Task: estimate the HSE06 result for Hf4CrN4 (I4/m) (remark: doubtful: it includes the strain energy of another functional's geometry).
Answer: formation energy -1.4 eV per atom

Task: estimate the SCAN+rVV10 result for the (100) surface of UMoC2 (#62) (11.2-Å-thick slab).
Answer: density of states within about 0.2 eV of the Fermi level 1.175 states/eV per atom

Task: estimate the r2SCAN result for CdZn4Se2Te3 (#160).
Answer: mean electron effective mass 0.11 electron masses

Task: estimate the optB88-vdW result for a ruthenium dopant on a tantalum site in K3HfTa2O9 (#164) (1/6 substitution).
Answer: density of states within about 0.4 eV of the Fermi level 0.302 states/eV per atom

Q: What does HSE06 give for a neutral vacancy on the yttrium sublattice (next to 1 Ga and 7 Zn) in Y4Zn3Ga (#166) (32-site supercell, all Δμ = 0 relative to the elemental phases) (remark: doubtful: it includes the strain energy of another functional's geometry)?
A: The formation energy is 2.4 eV.

Q: What does LDA give for a neutral native zinc interstitial in Cd3ZnSe4 (#215) (32-site supercell, all Δμ = 0 relative to the elemental phases)?
A: The formation energy is 2.0 eV.

Task: estimate the HSE06 result for the (100) surface of CeRu2P2 (I4/mmm) (8.0 Å film) (remark: doubtful: it includes the strain energy of another functional's geometry).
Answer: surface energy 1.8 J/m²

Q: What does HSE06 give for Sr substituting for La in CaLaPd5P2 (P4/mmm) (1 in 4)?
A: The density of states within about 0.4 eV of the Fermi level is 0.192 states/eV per atom.